Computed values

Formula, Space group, System, Theory, Remark, Result
ScWN₃, "R3c, rhombohedral", point defect Sc_{W}, r2SCAN with HSE06 band edges, -, emission width at 300 K (hole capture at charge +2) 0.57 eV
HfOS, P213, interstitial O, HSE, -, transition level above valence band (+2/0) 0.58 eV; transition level below conduction band (+2/0) 3.43 eV; transition level above valence band (0/-2) 3.07 eV; transition level below conduction band (0/-2) 0.94 eV
SmYGeI₂, "P3m1, trigonal", -, HSE, 4f levels left out, theoretical layer band gap 0.56 eV
CuAlTeSe, "I2₁2₁2₁, orthorhombic", "(1 1 0) surface plane, CuAlTe₂-terminated, with CuAlSe₂ beneath, from the bulk band edges", HSE, -, electron affinity 3.91 eV
Sb₂Te₃, "C2/m, monoclinic", "point defect Sn_{Sb}, site 4i at 0.02 0 0.29, in the growth that favours it most", r2SCAN+rVV10 with HSE06 band edges, further charges may be stable, formation energy with Fermi level in mid gap 0.57 eV
Sm2OS2, P21/c, "(100) surface, ending in S over Sm", r²SCAN, -, outer atoms move out from slab middle (S) -0.05 Å
Sr₆SeS₅, "C2/m, monoclinic", "point defect F_{Se}, in the growth that favours it most", r2SCAN+rVV10 with HSE06 band edges, -, formation energy with Fermi level in mid gap -0.36 eV
MgHg2Se2S, Cmc21, "Hg and Mg on each other's sites, charge: 0", r2SCAN+rVV10, -, energy to exchange two nearby atoms 0.10 eV
TlNdP₂S₇, "P2₁/c, monoclinic", "(1 1 0) surface plane, S-terminated, with TlS beneath, from the bulk band edges", HSE, 4f levels left out, ionization energy 6.72 eV
rhombohedral LaAlO3, R-3c, Mg on Al's site next to a vacancy of La, HSE, -, net spin moment (charge -3) 1 μB; net spin moment (charge -4) 0 μB
AlAs, -, "Li interstitial migration, 1+ charge state", RPA+ on HSE06's orbitals, -, migration barrier (in all three dimensions) 0.69 eV
Sc₅S₆, "C2/m, monoclinic", "(0 0 1) surface plane, terminated by half a layer of Sc, with 3 S beneath", r²SCAN, -, outer atoms move out from slab middle (Sc) -0.48 Å
ZnTe, -, nearest-neighbor P_{Te}–V_{Te} pair, HSE, P_Te–v_Te can rearrange into a lower defect, metastable transition level above valence band (+1/0) 1.80 eV; metastable transition level below conduction band (+1/0) 0.43 eV
galena (PbS), Fm-3m, "Fe on Pb's site, in the growth that favours it most", r2SCAN+rVV10 with HSE06 band edges, -, formation energy with Fermi level at valence band top (charge +1) 0.74 eV; formation energy with Fermi level at valence band top (charge 0) 1.15 eV
CdZnO2, Pna21, "F on O's site, site 4a at 0.06 0.61 0.36", r2SCAN with HSE06 band edges, -, transition level above valence band (+1/0) 1.58 eV; transition level below conduction band (+1/0) 0.02 eV
Ga₂TaSbO₈, "Cmmm, orthorhombic", "(0 1 0) surface plane, terminated by 2 O, with Ga₂TaSbO₄ beneath, from the bulk band edges", r²SCAN, -, ionization energy 7.67 eV
Cr3Ga, Pm-3n, "(110) surface, ending in 2 Ga over 2 Cr and, on the other side, ending in 2 Cr over Cr", r²SCAN, -, mean surface energy 1.89 J/m²; mean tensile surface stress averaged over directions 0.8 N/m
phenacite-type Ge₃N₄, -, "point defect Cr_{Ge}, in equilibrium with the phases into which the crystal would decompose", r2SCAN with HSE06 band edges, -, formation energy with Fermi level in mid gap 1.28 eV
Ag₀.₂₅₄Pt₀.₇₄₆, "Fm-3m, cubic", random substitutional alloy, r²SCAN, -, mixing energy 7.5 meV/atom; interaction parameter 0.040 eV per shared site; density 18.33 g/cm³; volume above Vegard's law -0.7 %
BaSrMnWO₆, "F-43m, cubic", "(1 0 0) surface plane, MnWO₄-terminated, with O beneath, from the bulk band edges", HSE, -, electron affinity 2.70 eV
Bi7Ta3O18, P1, "Cl on O's site, site 1a at 0.12 0.51 0.43", r2SCAN with HSE06 band edges, -, transition level above valence band (+1/0) 3.02 eV; transition level below conduction band (+1/0) 0.65 eV
SrIrPdGaSn, "P4/nmm, tetragonal", "(1 0 1) surface plane, terminated by half a layer of Sr, with PdGa beneath", r²SCAN, -, tensile surface stress averaged over directions 1.0 N/m
YCuTeS, P21/c, self-trapped hole, r²SCAN, no self-trapped carrier was found, trapping energy 0.00 eV
Ba₂Sr₃As₄, "P2₁/c, monoclinic", "point defect P_{As}, site 4e at 0.4 0.53 0.68, in the growth that favours it most", r2SCAN+rVV10 with HSE06 band edges, further charges may be stable, formation energy with Fermi level in mid gap 0.05 eV
NaBeAs, "P6₃/mmc, hexagonal", "(11-24) surface plane, NaBeAs-terminated, with NaBeAs beneath", r²SCAN, -, surface energy 0.76 J/m²
C₈H₈CdN₄S₂, "C2/c, monoclinic", -, HSE, -, theoretical layer band gap 4.59 eV
Ba₄MgSi₂N₆, "Fddd, orthorhombic", "point defect V_{N}, site 32h at 0.09 0.37 0.44", HSE, further charges may be stable, transition level above valence band (+3/+2) 0.33 eV; transition level below conduction band (+3/+2) 2.23 eV; transition level above valence band (+2/+1) 0.83 eV; transition level below conduction band (+2/+1) 1.72 eV
diamond cubic Si, Fd-3m, Ga on Si's site next to P on Si's site, r²SCAN, -, binding energy (positive if they attract) (Ga_Si(-1) + P_Si(+1) → Ga_Si–P_Si(0)) 0.73 eV
MgFe₂O₄, "Imma, orthorhombic", "(1 1 0) surface plane, terminated by half a layer of Fe, with MgFeO₄ beneath, from the bulk band edges", r2SCAN+U, -, electron affinity 3.77 eV
chalcopyrite In₀.₅Ga₀.₅As, -, point defect Hᵢ, DD-RSH-CAM, further charges may be stable, transition level above valence band (+1/-1) 0.99 eV; transition level below conduction band (+1/-1) 0.00 eV
CaF₂, "Fm-3m, cubic", nearest-neighbor Na_{Ca}–O_{F} pair, r²SCAN, -, binding energy (positive if they attract) (Na_Ca(-1) + O_F(0) → Na_Ca–O_F(-1)) 0.09 eV; binding energy (positive if they attract) (Na_Ca(-1) + O_F(-1) → Na_Ca–O_F(-2)) -0.94 eV
Sr₆PdPt, "Amm2, orthorhombic", -, r2SCAN+rVV10, -, exfoliation energy 50.1 meV/Å²; exfoliation energy 272 meV/atom; layer states at Fermi level 0.70 per eV per atom; layer step in vacuum level 0.01 eV; layer thickness between outermost nuclei 4.54 Å